| Compound | Symmetry | Case | Theory | Remark | Result |
|---|---|---|---|---|---|
| HfZrO4 | Pc, #7 | cobalt-for-hafnium substitution (CoHf), polar orthorhombic phase, Hf and Zr in alternate (001) planes, charge -2, spin 3/2, about C1 symmetry, nucleus: O with 2 Zr at 2.11 to 2.21 Å, 1 Co at 2.14 Å and 1 Hf at 2.19 Å, 2.14 Å from the atom with the most spin | r2SCAN on HSE06 geometries | in a test radical the isotropic part was over 25% off the all-electron value | a_iso(¹⁷O) -11.9 MHz; ¹⁷O anisotropic hfi parameter (A∥ − a)/2 -2.50 MHz |
| α-Al2O3 | R-3c | Cr on Al's site, charge -2, spin 5/2, about C3 symmetry, nucleus: O with 4 Al at 1.84 to 1.99 Å, 3.14 Å from the atom with the most spin, mean of 3 alike | DD-PBE0 on HSE06 geometries | - | a_iso(¹⁷O) -1.12 MHz; ¹⁷O anisotropic hfi parameter (A∥ − a)/2 -0.44 MHz; C_Q(¹⁷O) 2.22 MHz; spin-up minus spin-down electron count in the atom's Voronoi cell 0.012 electrons |
| m-HfO2 | - | lithium–barium defect pair (Li_i–Ba_Hf), charge 0, spin 1/2, about C1 symmetry, nucleus: O with 1 Li at 1.96 Å, 2 Hf at 2.00 to 2.09 Å, 1 O at 2.06 Å and 1 Ba at 2.51 Å, 2.06 Å from the atom with the most spin | DD-PBE0 on HSE06 geometries | this charge is never the stable one | a_iso(¹⁷O) -66.7 MHz; ¹⁷O anisotropic hfi parameter (A∥ − a)/2 -61.2 MHz; C_Q(¹⁷O) -4.80 MHz; spin-up minus spin-down electron count in the atom's Voronoi cell 0.360 electrons |
| beta-Ga2O3 | C2/m, #12 | gallium–magnesium defect pair (Ga_i–Mg_Ga), charge +1, spin 1/2, on the Ga site with 6 O at a mean 2.00 Å, about C1 symmetry, nucleus: O with 4 Ga at 1.90 to 2.11 Å, 1.91 Å from the atom with the most spin | DD-PBE0 on HSE06 geometries | this charge is never the stable one | a_iso(¹⁷O) -78.4 MHz; ¹⁷O anisotropic hfi parameter (A∥ − a)/2 -9.86 MHz; C_Q(¹⁷O) 1.86 MHz; spin-up minus spin-down electron count in the atom's Voronoi cell 0.066 electrons |
| monoclinic ZrO2 | P21/c, #14 | tantalum–scandium defect pair (TaZr–ScZr), charge -1, spin 1/2, about C1 symmetry, nucleus: O with 1 Zr at 2.02 Å, 1 Ta at 2.03 Å and 1 Sc at 2.17 Å, 2.03 Å from the atom with the most spin | DFT-HSE06 | - | a_iso(¹⁷O) 5.06 MHz; ¹⁷O anisotropic hfi parameter (A∥ − a)/2 -2.77 MHz; C_Q(¹⁷O) -1.49 MHz; nuclear quadrupole coupling asymmetry η 0.64; spin-up minus spin-down electron count in the atom's Voronoi cell 0.033 electrons; site-projected net spin of s character (PAW sphere) -0.001 electrons |
| low quartz (SiO2) | - | tin–tin defect pair (SnSi–SnSi), charge -1, spin 1/2, about C1 symmetry, nucleus: O with 1 Si at 1.59 Å and 1 Sn at 1.95 Å, 3.35 Å from the atom with the most spin | PBEsol on HSE06 geometries | a lower, rearranged state exists | a_iso(¹⁷O) -22.3 MHz; ¹⁷O anisotropic hfi parameter (A∥ − a)/2 -4.70 MHz; C_Q(¹⁷O) -4.85 MHz; spin-up minus spin-down electron count in the atom's Voronoi cell 0.030 electrons |
| HfSiO4 | I41/amd | Sc on Hf's site, charge +1, spin 1, about C1 symmetry, nucleus: O with 1 Si at 1.71 Å, 1 Sc at 2.29 Å and 1 Hf at 2.40 Å, with the most spin | PBEsol on HSE06 geometries | a lower, rearranged state exists | a_iso(¹⁷O) -7.90 MHz; ¹⁷O anisotropic hfi parameter (A∥ − a)/2 -30.6 MHz; C_Q(¹⁷O) -4.80 MHz; spin-up minus spin-down electron count in the atom's Voronoi cell 0.422 electrons |
| rutile GeO2 | P42/mnm | Fe on Ge's site, charge -1, spin 5/2, about D2h symmetry, nucleus: O with 2 Ge at 1.84 to 1.85 Å and 1 Fe at 1.96 Å, 1.96 Å from the atom with the most spin, mean of 4 alike | DD-PBE0 on HSE06 geometries | - | a_iso(¹⁷O) -13.3 MHz; ¹⁷O anisotropic hfi parameter (A∥ − a)/2 -2.54 MHz; spin-up minus spin-down electron count in the atom's Voronoi cell 0.108 electrons |
| ZrSiO4 | I41/amd | interstitial H next to interstitial H, charge +1, spin 1/2, about C1 symmetry, nucleus: O with 1 Si at 1.61 Å and 2 Zr at 2.17 to 2.20 Å, 2.17 Å from the atom with the most spin | PBEsol on HSE06 geometries | this charge is never the stable one | a_iso(¹⁷O) 5.34 MHz; ¹⁷O anisotropic hfi parameter (A∥ − a)/2 -1.45 MHz; spin-up minus spin-down electron count in the atom's Voronoi cell 0.036 electrons |
| bixbyite Y2O3 | - | hydrogen–germanium defect pair (H_i–Ge_Y), charge +1, spin 1/2, on the Y site with 6 O at a mean 2.28 Å, about C1 symmetry, nucleus: O with 3 Y at 2.23 to 2.25 Å, 2.59 Å from the atom with the most spin | PBEsol on HSE06 geometries | this charge is never the stable one | a_iso(¹⁷O) -30.9 MHz; ¹⁷O anisotropic hfi parameter (A∥ − a)/2 -12.4 MHz; C_Q(¹⁷O) -1.48 MHz; spin-up minus spin-down electron count in the atom's Voronoi cell 0.088 electrons |
| Si2N2O | Cmc21 | Bi on Si's site, charge 0, spin 1/2, about C1 symmetry, nucleus: O with 1 Si at 1.63 Å and 1 Bi at 2.10 Å, with the most spin | PBEsol on HSE06 geometries | - | a_iso(¹⁷O) -65.5 MHz; ¹⁷O anisotropic hfi parameter (A∥ − a)/2 -46.3 MHz; spin-up minus spin-down electron count in the atom's Voronoi cell 0.271 electrons |
| MgO | - | germanium-for-magnesium substitution (GeMg), charge +1, spin 1/2, about Oh symmetry, nucleus: O with 1 Ge at 2.08 Å and 5 Mg at 2.13 to 2.15 Å, 2.08 Å from the atom with the most spin, mean of 6 alike | DFT-HSE06 | this charge is never the stable one | a_iso(¹⁷O) -92.0 MHz; ¹⁷O anisotropic hfi parameter (A∥ − a)/2 -15.2 MHz; C_Q(¹⁷O) -2.67 MHz; nuclear quadrupole coupling asymmetry η 0.00; spin-up minus spin-down electron count in the atom's Voronoi cell 0.093 electrons; site-projected net spin of s character (PAW sphere) 0.011 electrons |
| cubic BN | - | hydrogen–oxygen defect pair (H_i–O_N), charge +1, spin 1/2, about C3v symmetry, nucleus: O with 1 H at 1.14 Å and 3 B at 1.58 Å, part of the defect, 1.14 Å from the atom with the most spin | DFT-HSE06 | this charge is never the stable one | a_iso(¹⁷O) -181 MHz; ¹⁷O anisotropic hfi parameter (A∥ − a)/2 -42.7 MHz; C_Q(¹⁷O) 2.36 MHz; nuclear quadrupole coupling asymmetry η 0.00; spin-up minus spin-down electron count in the atom's Voronoi cell 0.229 electrons; site-projected net spin of s character (PAW sphere) 0.020 electrons |